formula  symmetry  system  experiment  theory  remark  result
CuAuCdSiTe4  No. 82  -  -  r²SCAN+rVV10  -  formation energy per atom -0.16 eV atom⁻¹
BaMgTeSe  No. 6  -  -  r²SCAN+D4  -  V/N 31.0 Å³ per atom
Rb2LiBi  No. 63  -1% biaxial strain in the (001) plane  -  HSE06  -  V/N 41.1 Å³ per atom
Ti5MoN6  No. 164  -  -  AM05  -  DOS within ~0.4 eV of E_F 0.470 states/eV per atom
SrCaCl4  No. 129  2 + 2 superlattice  -  PBEsol  -  V/N 25.8 Å³ per atom
GeO2  Ama2  -  GeO2 (rutile, P42/mnm): optical gap 5.35 eV (direct-allowed transition)  MN15-L  -  calculated smallest valence-to-conduction band gap at the same k-point 4.269 eV
WVS3Se  No. 156  +0.5% biaxial strain in the (0001) plane  -  PBEsol  -  DOS within ~0.2 eV of E_F 0.338 states/eV per atom; degree of spin polarisation around E_F -49.83 %; maximum local spin moment 0.909 μB
CH2ClF  No. 4  -  -  PBEsol+D3  without LO-TO splitting  ω_max(Γ) 3061 cm^-1
LaBi4AgS8  No. 160  -  -  r2SCAN  -  m_e* 0.90 m_0
V6Cr3Mo  Amm2  -  -  PET-OMat-S (machine-learned potential)  -  transverse wave speed c_T in a polycrystalline solid 2.142 km/s; Θ_D (elastic) 307.8 K
Au2ZnSiSe2S2  No. 5  on the lattice of Ag2ZnSiSe2S2  -  r2SCAN  doubtful: this method may have relaxed the cell to another structure than the given one  orientationally averaged electronic relative permittivity ε_r,∞ 7.741
Ta2V3Re  No. 166  -  -  PET-OMat-S (machine-learned potential)  -  elastic stiffness c44 98.39 GPa; isotropic Poisson ratio (VRH) 0.318; longitudinal sound velocity v_l (polycrystalline) 5.263 km/s; transverse wave speed c_T in a polycrystalline solid 2.720 km/s; Θ_D (elastic) 363.9 K
MgHgSe2  No. 122  -2% uniaxial strain along [001]  -  PBEsol  -  wavenumber of the lowest-lying optical phonon at the Brillouin zone centre (negative if imaginary) 27.95 cm^-1
Ba3Ca2SnS6  No. 5  -  -  PBEsol  -  Θ_D (elastic) 280.8 K
HgZnSe2  No. 31  -  -  PBEsol  -  calculated band gap 0.00 eV
TaNb6In  No. 200  -  -  SOGGA11  without LO-TO splitting  ω_max(Γ) 220 cm^-1
BeAg2SnTe4  No. 121  -  -  PBEsol  -  wavenumber of the lowest-lying optical phonon at the Brillouin zone centre (negative if imaginary) 37.24 cm^-1
MoAs2  C2/m  at 20 GPa  -  PBEsol  without LO-TO splitting  ω_max(Γ) 370 cm^-1
NaAlS2  No. 122  -  -  PET-OMAD-S (machine-learned potential)  -  bulk elastic modulus 34 GPa
CuO  No. 131  -  -  r²SCAN+D4  -  DOS within ~0.4 eV of E_F 0.567 states/eV per atom
SnGe4Si  No. 156  -  -  PET-OMAD-S (machine-learned potential)  -  bulk elastic modulus 61 GPa
Sc3SnTe2  No. 71  -  -  PET-OMAD-S (machine-learned potential)  -  formation energy per atom -1.06 eV atom⁻¹
MgCdO2  No. 122  -  -  HSE06  doubtful: it includes the strain energy of another functional's geometry  ΔE (vs. R-3m phase) 13.00 meV atom⁻¹
BaSWO6  No. 143  -  -  RPA@r²SCAN  doubtful: it includes the strain energy of another functional's geometry  formation energy per atom -2.18 eV atom⁻¹
ThNF  R-3m  -  -  r2SCAN  -  V/N 15.7 Å³ per atom
Ba2CaNbO6  C2/m  -  -  r2SCAN  -  formation energy per atom -2.98 eV atom⁻¹
GeSi7  No. 8  -2.4% biaxial strain in the (001) plane, other dimensions held  -  GFN1-xTB (tight binding)  without LO-TO splitting  ω_max(Γ) 485 cm^-1
TaSn2  I4/mcm  -  -  PBEsol  -  DOS within ~0.4 eV of E_F 0.559 states/eV per atom; Drude plasma energy ħω_p averaged over directions 5.126 eV; in-plane Drude plasma frequency 4.766 eV; Drude ħω_p (c-axis component) 5.778 eV; direction-averaged ρλ 11.73 10⁻¹⁶ Ω m²; product of resistivity and electron mean free path in the ab plane 13.41 10⁻¹⁶ Ω m²
Ga4AlSb3As2  No. 44  -  -  r2SCAN  -  theoretical density 5.158 g/cm³; ⟨d_NN⟩ 2.531 Å; lattice parameter along the a axis 4.220 Å; unit cell dimension b 21.12 Å; c-axis lattice parameter 5.931 Å; average distance from the Sb site to its 4 nearest neighbors 2.640 Å
PdAuCuSn  No. 2  -  -  PBEsol  -  V/N 15.9 Å³ per atom
ZnSnF6  No. 149  -  -  r²SCAN+D3(BJ)  doubtful  harmonic average of the effective mass of holes over crystal directions 2.970 m_0
V3SnC2  No. 194  -  -  PET-MAD-S 1.6 (machine-learned potential)  -  V/N 11.8 Å³ per atom